* cubic Ag3 K1 S2 (space group No. 227): HSE06 high-frequency dielectric constant 5.07, RI 2.25, Δn 0.000, optical reflectivity at photon energies below Eg 0.148, electronic contribution to the polarizability 19.3 Å³ per formula unit